Simulation summary

* a-La0.79Y0.21O0.78N0.48: r2SCAN+rVV10 (remark: a learned potential made the glass) density 5.873 g/cm³, Young's modulus 72.1 GPa, mean coordination of the cations 5.47, mean bond length 2.434 Å, formation energy -2.74 eV/atom
* a-SiO2–CaO–P2O5 (54.6 mol% SiO2, 36.1 mol% CaO, 9.3 mol% P2O5): r2SCAN with HSE06's shift (remark: a learned potential made the glass) calculated Tauc gap 7.00 eV, refractive index at 633 nm 1.577
* a-Hf0.65Zr0.26La0.09O1.55N0.27: r²SCAN (remark: a learned potential made the glass) static dielectric constant 23.7
* a-In2O3-Ga2O3 (42 mol% Ga2O3, balance In2O3): r2SCAN with HSE06's shift (remark: a learned potential made the glass) refractive index at 633 nm 2.035
* a-Al2O3–Y2O3–TiO2 (51.8 mol% Al2O3, 30 mol% Y2O3, 18.2 mol% TiO2): r2SCAN with HSE06's shift (remark: a learned potential made the glass) calculated Tauc gap 4.57 eV, refractive index at 633 nm 1.845
* a-La2O3–Nb2O5–HfO2 (45.2 mol% La2O3, 28.7 mol% Nb2O5, 26.1 mol% HfO2): r²SCAN (remark: a learned potential made the glass) static dielectric constant 21.3
* amorphous Ge29Sn12Si9Te50: r2SCAN with HSE06's shift (remark: a learned potential made the glass; this method failed a lab check: Tauc gap, between like materials) calculated Tauc gap 0.392 eV
* a-C88H12 (density 3.036 g/cm³): r2SCAN+rVV10 (remark: a learned potential made the glass) Young's modulus 682 GPa, mean coordination 3.71, mean bond length 1.513 Å, formation energy 0.509 eV/atom, pressure 18 GPa
* a-C68H16Si16 (density 2.042 g/cm³): r2SCAN+rVV10 (remark: a learned potential made the glass) Young's modulus 151 GPa, mean coordination 3.34, mean bond length 1.660 Å, formation energy 0.403 eV/atom, pressure -1.4 GPa
* a-Se48As30Te16Sn6: r²SCAN (remark: a learned potential made the glass) static dielectric constant 14.5
* a-In2O3–ZnO–SnO2–Al2O3 (20.3 mol% In2O3, 35.3 mol% ZnO, 34 mol% SnO2, 10.5 mol% Al2O3): r2SCAN with HSE06's shift (remark: a learned potential made the glass) refractive index at 633 nm 2.014
* a-In2O3–Ga2O3–ZnO–WO3 (48.7 mol% In2O3, 25.2 mol% Ga2O3, 17.4 mol% ZnO, 8.7 mol% WO3): r²SCAN (remark: a learned potential made the glass) static dielectric constant 15.5